Calculated properties

At the harmonic transition-state theory on RPBE//rev-vdW-DF2 level, the surface dissociation step CH3N(CH3)CH2CHN(CH)CH3* + * → CH3N(CH3)CH2CHN(C)CH3* + H* on Al/Co-terminated CoAl(110) shows a log₁₀ of the forward rate constant k_f (s⁻¹) at 200 °C of 9.7, a log₁₀ of the forward rate constant k_f (s⁻¹) at 300 °C of 10.3, a log₁₀ of the forward rate constant k_f (s⁻¹) at 400 °C of 10.8 and a log10 of the reverse rate constant in s⁻¹ at 300 °C, per site at unit coverages of 4.6.
According to harmonic transition-state theory on rev-vdW-DF2, the surface reaction PtF4* → PtF3* + F* on the Si-terminated PtSi(011) surface (axes b < a < c) (remark: this method missed its lab check on barriers; further bonds break past the saddle) has a log₁₀ of the forward rate constant k_f (s⁻¹) at 200 °C of 12.2, a log₁₀ of the forward rate constant k_f (s⁻¹) at 300 °C of 12.3, a log₁₀ of the forward rate constant k_f (s⁻¹) at 400 °C of 12.4 and a log10 of the reverse rate constant in s⁻¹ at 300 °C, per site at unit coverages of -2.0.
At the harmonic transition-state theory on rev-vdW-DF2 level, the reaction Rh(MeCp)(chd)* + O* → Rh(cyclo[CH2CHCHCHCHCH])(MeCp)* + OH* on Rh(211) (chd: 1,3-cyclohexadiene) (remark: this method missed its lab check on barriers) shows a log10 k_fwd (s⁻¹ per site, unit coverages) at 200 °C of 1.4, a log10 k_fwd (s⁻¹ per site, unit coverages) at 300 °C of 3.5 and a log10 k_fwd (s⁻¹ per site, unit coverages) at 400 °C of 4.9.
At the harmonic transition-state theory on RPBE//rev-vdW-DF2 level, scission of chemisorbed SiH2I2 into adsorbed SiH2I and adsorbed I on CsCl-type RuSi(110) with Ru/Si termination (remark: it probably has a faster way to split; only an estimate, as no saddle converged) shows a log₁₀ of the forward rate constant k_f (s⁻¹) at 200 °C of 10.5, a log₁₀ of the forward rate constant k_f (s⁻¹) at 300 °C of 10.9, a log₁₀ of the forward rate constant k_f (s⁻¹) at 400 °C of 11.2, a log10 of the reverse rate constant in s⁻¹ at 300 °C, per site at unit coverages of 6.9 and a log10 of the reactive sticking coefficient at 300 °C of -0.1.
According to harmonic transition-state theory on RPBE//rev-vdW-DF2, the reaction Mo(N(CH3)2)4* + H* → Mo(N(CH3)2)3* + HN(CH3)2* on Mo(110) precovered with 4.6 H per nm² (surface cell area 1.75 nm²) (remark: may be too fast, as any rise to the separated fragments isn't counted) has a log10 k_fwd (s⁻¹ per site, unit coverages) at 200 °C of -2.8, a log10 k_fwd (s⁻¹ per site, unit coverages) at 300 °C of -0.1 and a log10 k_fwd (s⁻¹ per site, unit coverages) at 400 °C of 1.9.
At the harmonic transition-state theory on rev-vdW-DF2 level, the reaction cyclo[CCH2CH2CHCHCH2CH2CH]* → cyclo[CCH2CHCHCHCH2CH2CH]* + H* on Si-terminated IrSi(011) (axes b < a < c) (remark: this method missed its lab check on barriers) shows a log₁₀ of the forward rate constant k_f (s⁻¹) at 200 °C of 11.0, a log₁₀ of the forward rate constant k_f (s⁻¹) at 300 °C of 11.5, a log₁₀ of the forward rate constant k_f (s⁻¹) at 400 °C of 11.9 and a log10 of the reverse rate constant in s⁻¹ at 300 °C, per site at unit coverages of 10.0.
At the harmonic transition-state theory on optB88-vdW//rev-vdW-DF2 level, the surface reaction Al(CH3)2Cl2* + Cu* → Al(CH3)Cl2* + Cu(CH3)* on the Al-terminated (001) surface of θ-CuAl2 (remark: the same calculation in rev-vdW-DF2 missed its lab check on barriers; the surface itself rearranges) shows a log10 k_fwd (s⁻¹ per site, unit coverages) at 200 °C of 2.3, a log10 k_fwd (s⁻¹ per site, unit coverages) at 300 °C of 4.1, a log10 k_fwd (s⁻¹ per site, unit coverages) at 400 °C of 5.4 and a log10 of the reverse rate constant in s⁻¹ at 300 °C, per site at unit coverages of 3.3.
According to harmonic transition-state theory on RPBE//rev-vdW-DF2, the decomposition of adsorbed Co(CH3C(O)CHC(CH2)O) to an adsorbed Co atom and adsorbed CH3C(O)CHC(CH2)O on the Si-terminated (111) surface of CoSi2 (remark: the saddle has no imaginary mode on a rigid slab; the surface itself rearranges; the barrier may be too low, as DFT didn't follow the whole path) has a log₁₀ of the forward rate constant k_f (s⁻¹) at 200 °C of 5.8, a log₁₀ of the forward rate constant k_f (s⁻¹) at 300 °C of 6.8, a log₁₀ of the forward rate constant k_f (s⁻¹) at 400 °C of 7.5 and a log10 of the reverse rate constant in s⁻¹ at 300 °C, per site at unit coverages of 5.5.
At the harmonic transition-state theory on RPBE//rev-vdW-DF2 level, NH* + * → H* + N* on Co/Si-terminated CoSi(100), with * a surface site shows a log₁₀ of the forward rate constant k_f (s⁻¹) at 200 °C of -1.1, a log₁₀ of the forward rate constant k_f (s⁻¹) at 300 °C of 1.4, a log₁₀ of the forward rate constant k_f (s⁻¹) at 400 °C of 3.2 and a log10 of the reverse rate constant in s⁻¹ at 300 °C, per site at unit coverages of 6.2.
According to harmonic transition-state theory on optB88-vdW//rev-vdW-DF2, the reaction Al(N(CH3)2)2Br* → Al(N(CH3)2)2* + Br* on Al-terminated Al3Ta(110) (remark: the same calculation in rev-vdW-DF2 missed its lab check on barriers) has a log₁₀ of the forward rate constant k_f (s⁻¹) at 200 °C of 7.5, a log₁₀ of the forward rate constant k_f (s⁻¹) at 300 °C of 8.5, a log₁₀ of the forward rate constant k_f (s⁻¹) at 400 °C of 9.1, a log10 of the reverse rate constant in s⁻¹ at 300 °C, per site at unit coverages of 12.4 and a log10 of the reactive sticking coefficient at 300 °C of 0.0.
At the harmonic transition-state theory on rev-vdW-DF2 level, the surface dissociation step CH3CCHC* + * → CH2CCHC* + H* on Al/Ir-terminated IrAl(110) (remark: this method missed its lab check on barriers) shows a log₁₀ of the forward rate constant k_f (s⁻¹) at 200 °C of 5.9, a log₁₀ of the forward rate constant k_f (s⁻¹) at 300 °C of 6.9, a log₁₀ of the forward rate constant k_f (s⁻¹) at 400 °C of 7.6 and a log10 of the reverse rate constant in s⁻¹ at 300 °C, per site at unit coverages of 5.4.
According to harmonic transition-state theory on rev-vdW-DF2, decomposition of adsorbed CH3C(CH)CH to adsorbed CH3CCH and adsorbed CH on the W(110) surface (remark: this method missed its lab check on barriers) has a log₁₀ of the forward rate constant k_f (s⁻¹) at 200 °C of 11.6, a log₁₀ of the forward rate constant k_f (s⁻¹) at 300 °C of 11.8, a log₁₀ of the forward rate constant k_f (s⁻¹) at 400 °C of 12.0 and a log10 of the reverse rate constant in s⁻¹ at 300 °C, per site at unit coverages of -2.4.
At the harmonic transition-state theory on rev-vdW-DF2 level, acac* + H2O* → Hacac* + OH* on Ru(0001) (Hacac: acetylacetone (enol), acac: acetylacetonate) (remark: this method missed its lab check on barriers) shows a log10 k_fwd (s⁻¹ per site, unit coverages) at 200 °C of 10.8, a log10 k_fwd (s⁻¹ per site, unit coverages) at 300 °C of 11.0, a log10 k_fwd (s⁻¹ per site, unit coverages) at 400 °C of 11.0 and a log10 of the reverse rate constant in s⁻¹ at 300 °C, per site at unit coverages of 12.4.
At the harmonic transition-state theory on RPBE//rev-vdW-DF2 level, the elementary step TiBr2* → TiBr* + Br* on the Si-terminated (210) surface of TiSi (cell with b < c < a) (remark: the saddle has no imaginary mode on a rigid slab) shows a log₁₀ of the forward rate constant k_f (s⁻¹) at 200 °C of 2.8, a log₁₀ of the forward rate constant k_f (s⁻¹) at 300 °C of 4.6, a log₁₀ of the forward rate constant k_f (s⁻¹) at 400 °C of 5.8 and a log10 of the reverse rate constant in s⁻¹ at 300 °C, per site at unit coverages of 12.5.
According to harmonic transition-state theory on r2SCAN+rVV10//rev-vdW-DF2, the dissociation of SiClN(C(CH3)(NCH3))(CH3)* into Me-amd* and SiCl* on Si-terminated NiSi2(111) (Me-amd: N,N'-dimethylacetamidinate) (remark: the same calculation in rev-vdW-DF2 missed its lab check on barriers) has a log₁₀ of the forward rate constant k_f (s⁻¹) at 200 °C of 2.5, a log₁₀ of the forward rate constant k_f (s⁻¹) at 300 °C of 4.4, a log₁₀ of the forward rate constant k_f (s⁻¹) at 400 °C of 5.7 and a log10 of the reverse rate constant in s⁻¹ at 300 °C, per site at unit coverages of 5.9.
At the harmonic transition-state theory on r2SCAN+rVV10//rev-vdW-DF2 level, the surface dissociation step AlH(CH3)Cl* + * → AlH(CH3)* + Cl* on Al/Ni-terminated NiAl(110) (remark: the same calculation in rev-vdW-DF2 missed its lab check on barriers) shows a log₁₀ of the forward rate constant k_f (s⁻¹) at 200 °C of 7.6, a log₁₀ of the forward rate constant k_f (s⁻¹) at 300 °C of 8.5, a log₁₀ of the forward rate constant k_f (s⁻¹) at 400 °C of 9.2, a log10 of the reverse rate constant in s⁻¹ at 300 °C, per site at unit coverages of 11.1 and a log10 of the reactive sticking coefficient at 300 °C of 0.0.
According to harmonic transition-state theory on rev-vdW-DF2, the reaction CHOH* → HCO* + H* on Al/Rh-terminated RhAl(110) (remark: this method missed its lab check on barriers) has a log₁₀ of the forward rate constant k_f (s⁻¹) at 200 °C of 10.8, a log₁₀ of the forward rate constant k_f (s⁻¹) at 300 °C of 11.2, a log₁₀ of the forward rate constant k_f (s⁻¹) at 400 °C of 11.5 and a log10 of the reverse rate constant in s⁻¹ at 300 °C, per site at unit coverages of 3.8.
According to harmonic transition-state theory on rev-vdW-DF2, the dissociation of adsorbed MoNCl4 into adsorbed MoNCl3 and Cl on Mo/N-terminated β-Mo2N(001) (remark: this method missed its lab check on barriers) has a log₁₀ of the forward rate constant k_f (s⁻¹) at 200 °C of 5.7, a log₁₀ of the forward rate constant k_f (s⁻¹) at 300 °C of 6.9, a log₁₀ of the forward rate constant k_f (s⁻¹) at 400 °C of 7.7 and a log10 of the reverse rate constant in s⁻¹ at 300 °C, per site at unit coverages of -2.8.
According to harmonic transition-state theory on rev-vdW-DF2, the surface reaction SiF(ads) → F(ads) + Si(ads) on Si-terminated t-WSi2(112), t = tetragonal (remark: this method missed its lab check on barriers; the surface itself rearranges) has a log₁₀ of the forward rate constant k_f (s⁻¹) at 200 °C of 5.9, a log₁₀ of the forward rate constant k_f (s⁻¹) at 300 °C of 7.1, a log₁₀ of the forward rate constant k_f (s⁻¹) at 400 °C of 8.0 and a log10 of the reverse rate constant in s⁻¹ at 300 °C, per site at unit coverages of 1.3.
At the harmonic transition-state theory on r2SCAN+rVV10//rev-vdW-DF2 level, the surface reaction NH2NH* → NH2* + NH* on the N termination of ε-phase TaN(10-11) (remark: the same calculation in rev-vdW-DF2 missed its lab check on barriers) shows a log₁₀ of the forward rate constant k_f (s⁻¹) at 200 °C of 10.2, a log₁₀ of the forward rate constant k_f (s⁻¹) at 300 °C of 10.8, a log₁₀ of the forward rate constant k_f (s⁻¹) at 400 °C of 11.2 and a log10 of the reverse rate constant in s⁻¹ at 300 °C, per site at unit coverages of -17.8.
At the harmonic transition-state theory on optB88-vdW//rev-vdW-DF2 level, the conversion of adsorbed Ti(NH)Cl4 to adsorbed Ti(HCl)NCl3 on the N/Ti-terminated TiN(100) surface (remark: the same calculation in rev-vdW-DF2 missed its lab check on barriers; no saddle was found on the path) shows a log₁₀ of the forward rate constant k_f (s⁻¹) at 200 °C of -0.5, a log₁₀ of the forward rate constant k_f (s⁻¹) at 300 °C of 2.1 and a log₁₀ of the forward rate constant k_f (s⁻¹) at 400 °C of 4.0.
According to harmonic transition-state theory on RPBE//rev-vdW-DF2, CCC* → C2* + C* on Al/Sc-terminated Al3Sc(111) has a log₁₀ of the forward rate constant k_f (s⁻¹) at 200 °C of -1.6, a log₁₀ of the forward rate constant k_f (s⁻¹) at 300 °C of 1.0 and a log₁₀ of the forward rate constant k_f (s⁻¹) at 400 °C of 2.8.
According to harmonic transition-state theory on r2SCAN+rVV10//rev-vdW-DF2, the formation of Al(N(CH3)2)I* and I* from Al(N(CH3)2)I2* on the Al-terminated (110) facet of γ-phase TiAl (remark: the same calculation in rev-vdW-DF2 missed its lab check on barriers; the slab's lower magnetic state isn't used) has a log₁₀ of the forward rate constant k_f (s⁻¹) at 200 °C of 11.7, a log₁₀ of the forward rate constant k_f (s⁻¹) at 300 °C of 11.9, a log₁₀ of the forward rate constant k_f (s⁻¹) at 400 °C of 11.9, a log10 of the reverse rate constant in s⁻¹ at 300 °C, per site at unit coverages of 11.3 and a log10 of the reactive sticking coefficient at 300 °C of 0.0.
According to harmonic transition-state theory on rev-vdW-DF2, the reaction CH3N* → CH2N* + H* on Si-terminated ZrSi2(021) (axes c < a < b) (remark: this method missed its lab check on barriers) has a log₁₀ of the forward rate constant k_f (s⁻¹) at 200 °C of 5.0, a log₁₀ of the forward rate constant k_f (s⁻¹) at 300 °C of 6.3, a log₁₀ of the forward rate constant k_f (s⁻¹) at 400 °C of 7.2 and a log10 of the reverse rate constant in s⁻¹ at 300 °C, per site at unit coverages of 7.4.
At the harmonic transition-state theory on optB88-vdW//rev-vdW-DF2 level, the reaction Mo(CO)5* → Mo(CO)4* + CO* on Si-terminated tetragonal MoSi2(112) (remark: the same calculation in rev-vdW-DF2 missed its lab check on barriers) shows a log₁₀ of the forward rate constant k_f (s⁻¹) at 200 °C of 7.2, a log₁₀ of the forward rate constant k_f (s⁻¹) at 300 °C of 8.0, a log₁₀ of the forward rate constant k_f (s⁻¹) at 400 °C of 8.6 and a log10 of the reverse rate constant in s⁻¹ at 300 °C, per site at unit coverages of 7.9.
At the harmonic transition-state theory on r2SCAN+rVV10//rev-vdW-DF2 level, the reaction BOC(CF3)(CHC(CF3)(O))* → hfac* + B* on Ir(111) (hfac: hexafluoroacetylacetonate) (remark: the same calculation in rev-vdW-DF2 missed its lab check on barriers; the barrier may be too low, as DFT didn't follow the whole path; a much lower path may exist) shows a log₁₀ of the forward rate constant k_f (s⁻¹) at 200 °C of -4.6, a log₁₀ of the forward rate constant k_f (s⁻¹) at 300 °C of -1.4, a log₁₀ of the forward rate constant k_f (s⁻¹) at 400 °C of 0.8 and a log10 of the reverse rate constant in s⁻¹ at 300 °C, per site at unit coverages of 5.7.
At the harmonic transition-state theory on rev-vdW-DF2 level, SiH2I* dissociation to SiHI* + H* on Ni-terminated δ-Ni2Si(100) (cell axes ordered b < a < c) (remark: this method missed its lab check on barriers; a pose with a barely broken bond is lower) shows a log₁₀ of the forward rate constant k_f (s⁻¹) at 200 °C of 9.1, a log₁₀ of the forward rate constant k_f (s⁻¹) at 300 °C of 9.8 and a log₁₀ of the forward rate constant k_f (s⁻¹) at 400 °C of 10.4.
According to harmonic transition-state theory on optB88-vdW//rev-vdW-DF2, cleavage of CHNH2* into NH2* and CH* on MnP-type RhSi(011) terminated by Si (axis convention b < a < c) (remark: the same calculation in rev-vdW-DF2 missed its lab check on barriers) has a log₁₀ of the forward rate constant k_f (s⁻¹) at 200 °C of 3.6, a log₁₀ of the forward rate constant k_f (s⁻¹) at 300 °C of 5.1, a log₁₀ of the forward rate constant k_f (s⁻¹) at 400 °C of 6.2 and a log10 of the reverse rate constant in s⁻¹ at 300 °C, per site at unit coverages of 3.9.
At the harmonic transition-state theory on optB88-vdW//rev-vdW-DF2 level, decomposition of adsorbed CHCCHCHC to adsorbed CCHCHC and adsorbed CH on the Co(0001) surface (remark: the same calculation in rev-vdW-DF2 missed its lab check on barriers) shows a log₁₀ of the forward rate constant k_f (s⁻¹) at 200 °C of 0.9, a log₁₀ of the forward rate constant k_f (s⁻¹) at 300 °C of 3.0, a log₁₀ of the forward rate constant k_f (s⁻¹) at 400 °C of 4.5 and a log10 of the reverse rate constant in s⁻¹ at 300 °C, per site at unit coverages of 6.4.
According to harmonic transition-state theory on r2SCAN+rVV10//rev-vdW-DF2, the bond scission of adsorbed CHCOH that gives CCOH* and H* on copper (111) (remark: the same calculation in rev-vdW-DF2 missed its lab check on barriers) has a log₁₀ of the forward rate constant k_f (s⁻¹) at 200 °C of -4.3, a log₁₀ of the forward rate constant k_f (s⁻¹) at 300 °C of -1.2, a log₁₀ of the forward rate constant k_f (s⁻¹) at 400 °C of 1.0, a log10 of the reverse rate constant in s⁻¹ at 300 °C, per site at unit coverages of 4.4 and a log10 of the reactive sticking coefficient at 300 °C of 0.0.
According to harmonic transition-state theory on r2SCAN+rVV10//rev-vdW-DF2, RuF* → Ru* + F* on Al-terminated RuAl(100) (remark: the same calculation in rev-vdW-DF2 missed its lab check on barriers; an earlier saddle may be higher) has a log₁₀ of the forward rate constant k_f (s⁻¹) at 200 °C of 11.9, a log₁₀ of the forward rate constant k_f (s⁻¹) at 300 °C of 11.9, a log₁₀ of the forward rate constant k_f (s⁻¹) at 400 °C of 12.0 and a log10 of the reverse rate constant in s⁻¹ at 300 °C, per site at unit coverages of 5.6.
According to harmonic transition-state theory on optB88-vdW//rev-vdW-DF2, loss of one H atom from adsorbed CHNH to the surface, forming HCN* and H*, on Si-terminated Mo5Si3(110) (remark: the same calculation in rev-vdW-DF2 missed its lab check on barriers) has a log₁₀ of the forward rate constant k_f (s⁻¹) at 200 °C of 1.2, a log₁₀ of the forward rate constant k_f (s⁻¹) at 300 °C of 3.4, a log₁₀ of the forward rate constant k_f (s⁻¹) at 400 °C of 4.9 and a log10 of the reverse rate constant in s⁻¹ at 300 °C, per site at unit coverages of 2.9.